crystal, symmetry, system, functional, calculated Eg^dir [eV]
GaAlPSb, P3m1, "(11-20) surface, 6.1 Å film", HSE06+D3(BJ), 1.427
In4TeSeS2, Cm, "isolated sheet, 3 layers", r²SCAN+D3(BJ), 1.280
Mo2WS6, Cm, -, GLLB-SC, 1.770
lithium fluoride, -, "(001)-cut slab, about 10 Å thick, with Na for the outermost Li", MS2, 5.942
InGaAl2N4, Cm, "(010) surface, 8.1 Å film", HSE06@PBE, 2.617
ordered CdSe0.5S0.5, Pmn2_1, -, HSE06@PBE, 1.520
BeZn2SSe2, P3m1, "(11-20) surface, 3.8 Å film", HSE06, 4.181
Ga2CS(11-20), R3m, 8.8 Å film, PBE, 0.707